Experimentally, bulk Ta2Ge (phase not stated) has a band gap of 0 eV (a metal, no gap). Within HSEsol, Ta2Ge (100) [Pnma, #62] (film 10.2 angstroms in thickness) is found to have a theoretical band gap of 0.00 eV.

Within PBEsol, Hf at the vanadium position (Hf_{V}) in MgCu2V2O8 [C2/m, #12] (substitution level 1/4) (remark: not the ground state; doubtful) is found to have a substitution energy of -1.38 eV.

Within PBEsol, As substituting for O (site 6 of 8) in LaTiNO2 [P1] (6.25% As) is found to have a net spin moment of the cell of 1 μB and a largest spin moment on one atom of 0.234 μB.

Ti at the Y position (Ti_{Y}) (site 1 of 3) in Y6NiI10 [P-1, #2] (substitution level 1/12) was studied in AM05, where its net spin moment of the cell equals 1 μB and its largest spin moment on one atom equals 0.974 μB.

Within HISS, LaFeSi2 [P2_1/m, #11] is found to have a theoretical band gap of 0.00 eV.

Within SCAN, a neutral Ga monovacancy (V_{Ga}) in a sheet of RhGaSe3 (20-atom simulation cell) is found to have an ionization potential of 5.73 eV.

Within TM, Ni substituting for Ir (next to 6 Ir, 4 Mg and 4 Zr) in MgZr2Ir3 [P4/mmm] (1 in 12) (remark: doubtful: it includes the strain energy of another functional's geometry) is found to have a substitution energy of 0.88 eV.

Ru substituting for Al in Al [I4/mmm] (6.25% Ru) was studied in PBEsol, where its density of states within about 0.4 eV of the Fermi level equals 0.443 states/eV per atom.

A neutral Sc-on-In antisite (Sc_{In}) (site 2 of 2) in Sc4NiIn3 [P4/mmm, #123] (supercell size: 32 atoms, reference: pure elements) was studied in PBEsol, where its defect formation energy equals 0.92 eV.

Tl2HfCl4IBr [Cm] was studied in r2SCAN, where its transverse speed of sound in a polycrystal equals 0.868 km/s and its elastic Debye temperature equals 92.03 K.

The (100) surface of In5P3Sb2 [C2] (4.8 Å film) was studied in LDA (remark: doubtful: it includes the strain energy of another functional's geometry), where its surface energy equals 0.88 J/m².

Within PET-OMat-S (machine-learned potential), SrPtGa3 [I4mm] is found to have a volume of 21.2 Å³ per atom.